Simulation summary

With r²SCAN+D3(BJ), we obtain for the Ag_Ge defect in thortveitite-type Ge2O7Sc2 (1 in 6) a net spin moment of the cell of 1 μB and a largest spin moment on one atom of 0.591 μB. With r2SCAN meta-GGA, we obtain for the Sn_Nb defect in layered LiNbO2 (1 in 8) (remark: doubtful: the moment doesn't fit the electron count, so bands are partly filled on this k-mesh) a net spin moment of the cell of 0.875 μB and a largest spin moment on one atom of 0.069 μB. Calculations on the Lu_Ag defect in chalcopyrite AgInS2 (25% Lu) with HSE06 hybrid DFT (remark: doubtful) yield a net spin moment of the cell of 0.490 μB and a largest spin moment on one atom of 0.123 μB. With DFT-LDA, we obtain for the Mo_V defect in AlFe4Si2V in R-3m, No. 166 (1 in 4) (remark: doubtful: the moment doesn't fit the electron count, so bands are partly filled on this k-mesh) a net spin moment of the cell of 0.777 μB and a largest spin moment on one atom of 0.077 μB. With GGA-PBEsol, we obtain for the S_Cl defect in Cl2O6Sr in Fdd2, No. 43 (1 in 8) a net spin moment of the cell of 1 μB and a largest spin moment on one atom of 0.219 μB. Calculations on the B_C defect in C4FeHgN4S4 in I-4, No. 82 (25% B) with DFT-LDA yield a net spin moment of the cell of 5 μB and a largest spin moment on one atom of 3.791 μB. With r²SCAN+D3(BJ)-ATM, we obtain for a neutral I vacancy (site 2 of 2) in Sr4GeSeI2 in P2/m (32-atom cell) a net spin moment of the cell of 1 μB and a largest spin moment on one atom of 0.034 μB. With optB86b-vdW, we obtain for the Pt_Ni defect (next to 12 Ni) in Ni7Zn in Fm-3m, No. 225 (1 in 28) (remark: doubtful) a net spin moment of the cell of 12.69 μB. Calculations on the neutral Zn_Sc defect in ordered Sc2Cd0.5Zn0.5O4 in F-43m, No. 216 (28-atom cell) with DFT-LDA yield a net spin moment of the cell of 0.997 μB and a largest spin moment on one atom of 0.138 μB. With OFR2, we obtain for the Cd_In defect (site 1 of 2) in ordered In0.5Ga0.5Se0.25Te0.75 in P3m1, No. 156 (1 in 8) (remark: doubtful: the moment doesn't fit the electron count, so bands are partly filled on this k-mesh) a net spin moment of the cell of 0.775 μB and a largest spin moment on one atom of 0.046 μB. With GGA-PBEsol, we obtain for P substituting for O (site 2 of 4) in CaTiGe2O7 in C2 (1 in 21) a net spin moment of the cell of 1 μB and a largest spin moment on one atom of 0.346 μB. Calculations on the Br_P defect in cubic BP (1 in 27) with r2SCAN meta-GGA (remark: doubtful: the moment doesn't fit the electron count, so bands are partly filled on this k-mesh) yield a net spin moment of the cell of 0.666 μB and a largest spin moment on one atom of 0.050 μB. Calculations on the Fe_Si defect in MgO3Si ilmenite (25% Fe) with AM05 yield a net spin moment of the cell of 1.999 μB and a largest spin moment on one atom of 1.738 μB. With DFT-LDA, we obtain for a neutral P vacancy (next to 4 Al) in In2Al5P2As5 in Cm (42-atom cell) (remark: doubtful) a net spin moment of the cell of 0.493 μB and a largest spin moment on one atom of 0.033 μB. Calculations on the Ge_V defect in Cu3O8V2 in P-1, No. 2 (1 in 4) with Hartree-Fock yield a net spin moment of the cell of 5 μB and a largest spin moment on one atom of 0.945 μB. With SOGGA11, we obtain for Ni substituting for In in delafossite CuInO2 in R-3m (1 in 7) a net spin moment of the cell of 1 μB and a largest spin moment on one atom of 1.183 μB. With rVV10, we obtain for In substituting for W in WMo3Se7Te in P3m1 (1 in 4) (remark: doubtful) a net spin moment of the cell of 0.094 μB and a largest spin moment on one atom of 0.016 μB. With r2SCAN meta-GGA, we obtain for the neutral Lu_i defect in F3Lu in Pm-3m, No. 221 (32-atom cell) a net spin moment of the cell of 1 μB. With GGA-PBEsol, we obtain for the neutral V_Li defect in ordered KLiS0.5Se0.5 in P4mm, No. 99 (24-atom cell) a net spin moment of the cell of 0.995 μB and a largest spin moment on one atom of 0.174 μB. Calculations on a neutral As interstitial in In2Ga2P3As in Fmm2 (32-atom cell) with GGA-PBEsol (remark: doubtful: the moment doesn't fit the electron count, so bands are partly filled on this k-mesh) yield a net spin moment of the cell of 0.556 μB and a largest spin moment on one atom of 0.094 μB. Calculations on the Ag_Si defect in 2H-Si (1 in 48) with GGA-PBEsol (remark: doubtful) yield a net spin moment of the cell of 0.264 μB and a largest spin moment on one atom of 0.019 μB. Calculations on the Mo_Nb defect in Mg3Nb6O11 in P-3m1, No. 164 (1 in 12) with r²SCAN+D3(BJ)-ATM yield a net spin moment of the cell of 1 μB and a largest spin moment on one atom of 0.580 μB. With BEEF-vdW, we obtain for the Nb_Ti defect in MgO5TiZr in Cmc21, No. 36 (1 in 6) (remark: doubtful) a net spin moment of the cell of 0.395 μB and a largest spin moment on one atom of 0.243 μB. With PBEsol+U, we obtain for the P_S defect in NpOS in P4/nmm, No. 129 (1 in 8) a net spin moment of the cell of 23.84 μB and a largest spin moment on one atom of 2.889 μB.